crystal, system, functional, remark, result
amorphous indium silicon oxide (In:Si = 14:1 in atomic ratio) with interstitial hydrogen, realization no. 1 of the 152-atom cell, r2SCAN + transition-state theory, a learned potential made the glass; not checked against measurements, ratio of proton to deuteron diffusion coefficients at 100 °C 1.4; ratio of proton to deuteron diffusion coefficients at 200 °C 1.4; ratio of proton to deuteron diffusion coefficients at 300 °C 1.4; ratio of proton to deuteron diffusion coefficients at 400 °C 1.4
amorphous indium gallium zinc oxide (In:Ga:Zn = 3:1:1 in atomic ratio) with interstitial hydrogen, realization no. 6 of the 168-atom cell, r2SCAN + transition-state theory, a learned potential made the glass; not checked against measurements, ratio of proton to deuteron diffusion coefficients at 100 °C 4.6